DFT results

ZrMoO5 in Pm, no. 6, +1% biaxial strain parallel to (010)
functional: PBEsol
lattice constant a: 3.961 Å
lattice constant b: 3.756 Å
c-axis length: 6.541 Å
calculated density: 4.599 g cm⁻³
⟨d_NN⟩: 1.882 Å
minimum distance from O to its nearest neighbors: 1.767 Å